formula, symmetry, system, measured, functional, remark, highest-frequency Γ mode without LO–TO splitting [cm-1]
ordered Mg0.6Zn0.4O, C2/m, -0.75% biaxial strain in the (010) plane, -, rigid-ion Morse (force field), without LO-TO splitting, 676
Ag2AuPt, P4mm, -, -, MACE-MPA-0 (machine-learned potential), without LO-TO splitting, 148
chalcopyrite CuGaSe2, I-42d, at 1 GPa, "CuGaSe2 (chalcopyrite, I-42d) at ambient pressure: highest zone-centre phonon 273 cm⁻¹ (single crystal, E mode, Raman)", PET-OMAD-S (machine-learned potential), without LO-TO splitting, 245
HfCu6Ga, P4/mmm, -, -, GGA-PBEsol, without LO-TO splitting, 217
inverse spinel Mg2SnO4, Imma, -, -, r²SCAN, without LO-TO splitting, 656
TiAlO3, R-3, +0.5% biaxial strain in the (0001) plane, -, r²SCAN, without LO-TO splitting, 728
Cu2AuIr, R3m, on the lattice of NiAuCu2, -, GGA-PBEsol, without LO-TO splitting, 308
ordered Cd0.5Hg0.5Se, Cm, +0.75% biaxial strain in the (001) plane, -, PET-MAD-S 1.6+D3(BJ) (machine-learned potential), without LO-TO splitting, 185
Pt8Ta, I4/mmm, +1.6% uniaxial strain along [100], -, GGA-PBEsol, without LO-TO splitting, 179
MgZnSe2, R-3m, -, -, SevenNet-l3i5 (machine-learned potential), without LO-TO splitting, 232
Pb3ZnSe2Te2, R3m, -, -, GGA-PBEsol, without LO-TO splitting, 145
CsLiGeF6, P312, on the lattice of RbLiGeF6, -, GGA-PBEsol, without LO-TO splitting, 600
V5Si, Cmmm, -, -, HSE, without LO-TO splitting, 411
Pd7Ti, Fm-3m, +3% biaxial strain in the (001) plane, -, PET-OMat-S (machine-learned potential), without LO-TO splitting, 215
BaRhSnGe2, I4mm, -, -, HSE, without LO-TO splitting, 212
AgPt6Sb, Fm-3m, -, -, PET-OMat-S (machine-learned potential), without LO-TO splitting, 189